Simulation summary

## kesterite-type copper zinc tin sulphide
DFT-HSE06 results
theoretical least direct gap: 1.31 eV
theoretical band gap with spin-orbit coupling: 1.31 eV

## (120) Nb$_5$As$_4$ surface (#87)
DFT-r2SCAN results
surface energy: 1.2 J/m2

## Pt$_6$CuSn (#225), neutral vacancy on the Pt sublattice
r²SCAN with the RPA's correction results
energy of a vacancy of Pt with the RPA's correction: 1.45 eV

## CaNi$_2$Al (#51)
DFT-r2SCAN results
spin polarisation of the current, negative for the minority spin: 0.00 %
lowest plasma frequency of any direction: 4.01 eV
highest plasma frequency of any direction: 4.83 eV
resistivity times mean free path: 12.1 10⁻¹⁶ Ω m²
resistivity times mean free path, along the best axis: 10.1 10⁻¹⁶ Ω m²
resistivity times mean free path, along the worst axis: 14.4 10⁻¹⁶ Ω m²

## Mg2GaSbO6 (R3), (10-17) surface
DFT-r2SCAN results
remark: may be polar
surface energy: 1.6 J/m2

## (121) orthorhombic perovskite barium lead oxide surface
DFT-r2SCAN results
ionization potential: 6.2 eV

## (0001) T2-MgAl$_2$C$_2$ surface
DFT-r2SCAN results
surface energy: 1.4 J/m2

## CaNi$_3$ZnAl (#189), He interstitial defect
DFT-r2SCAN results
binding energy of one added He atom: -1.07 eV
volume that one added He atom takes up: 3.1 Å³
change of the cell's net moment with one He atom added: 0.00 μB

## (103) YMnIr surface (#74)
DFT-r2SCAN results
surface energy: 1.7 J/m2

## wurtzite GaAs (P63mc)
DFT-HSE06 results
theoretical least direct gap: 1.43 eV
theoretical band gap with spin-orbit coupling: 1.30 eV
lab value: GaAs (phase not stated): band gap = 1.42 eV (crystalline material); GaAs (sphalerite, F-43m): band gap = 1.43 eV (at Γ)

## NaBa3BiO6 (R-3c)
DFT-HSE06 results
theoretical band gap: 3.5 eV

## Li$_3$AlGeO$_5$ (#33)
r²SCAN+rVV10 results
density: 3.26 g/cm³
energy above competing phases: 17 meV/atom
cohesive energy: 5.19 eV/atom

## TeSe$_4$ (#9)
r²SCAN+rVV10 results
density: 4.58 g/cm³
energy above competing phases: 117 meV/atom
cohesive energy: 2.55 eV/atom

## Cu3Nb2O8 (P-1), (001) surface
DFT-r2SCAN results
ionization potential: 6.9 eV

## GdRu$_2$Si$_2$ (#139)
DFT-r2SCAN results
density: 8.25 g/cm³
energy above competing phases: -163 meV/atom
cohesive energy: 6.13 eV/atom
states at Fermi level: 0.46 per eV per atom

## ordered MgSnSb$_{1.875}$As$_{0.125}$ (#5)
DFT-HSE06 results
density: 4.63 g/cm³
energy above competing phases: 15 meV/atom

## (130) Hf$_3$Cu$_2$Ge$_3$ surface (#63)
RPBE results
remark: on (130), next to Hf
barrier to splitting adsorbed CO2 in RPBE: 1.07 eV
transition-state energy for splitting CO2 in RPBE: -0.91 eV

## ZnWN$_2$ (#194)
HSE06+D3 results
theoretical band gap: 1.0 eV

## Sc$_4$V$_{23}$HgGe$_{24}$ (#5)
DFT-r2SCAN results
density: 6.88 g/cm³
energy above competing phases: 42 meV/atom
cohesive energy: 4.59 eV/atom
states at Fermi level: 0.34 per eV per atom

## tetradymite Bi14Te13S8 (R-3)
HSE06+D3 results
volume: 30 Å³/atom

## LaYO$_3$ (lanthanum yttriate) (#73)
DFT-HSE06 results
theoretical least direct gap: 5.24 eV
theoretical band gap with spin-orbit coupling: 5.22 eV
density: 5.55 g/cm³
energy above competing phases: 32 meV/atom

## Lu$_2$MgSe$_4$ (#227)
DFT-r2SCAN results
volume: 27 Å³/atom

## (11$\bar{2}$1) Sc$_3$Si$_5$ surface (#189)
r²SCAN+rVV10 results
surface energy: 1.3 J/m2

## Y17Bi6InO36 (P1)
r²SCANh results
magnetic moment: 0.0 μB/atom

## PrSbO$_4$ (#14)
r²SCAN+rVV10 results
density: 6.74 g/cm³
energy above competing phases: -57 meV/atom

## Ca$_4$Al$_6$O$_{12}$Se (#217)
DFT-r2SCAN results
bulk modulus: 94 GPa

## (40$\bar{1}$) Th$_3$Sn$_2$N$_2$ surface (#12)
r²SCAN+rVV10 results
surface energy: 1.0 J/m2

## SrRh$_4$Sb$_2$ (#136)
DFT-r2SCAN results
shear modulus: 56 GPa
Young's modulus: 148 GPa

## hexagonal Mn$_3$Ga
DFT-r2SCAN results
magnetic moment: 1.0 μB/atom
lab value: saturation moment per atom = 0.015 μB (Ni3Sn type (D0_19), 0 K, from saturation magnetization)

## Ca4PtGa3 (Pmm2)
DFT-r2SCAN results
bulk modulus: 43 GPa

## MgRh$_2$Si (#225)
DFT-r2SCAN results
volume: 13 Å³/atom

## (01$\bar{1}$5) η-Hf$_3$N$_2$ surface
r²SCAN+rVV10 results
surface energy: 2.1 J/m2